[vdW-DF3-opt2] SrMg2Ag4 intermetallic [I4/mmm, #139] (remark: doubtful: it includes the strain energy of another functional's geometry): heat of formation = -0.27 eV/atom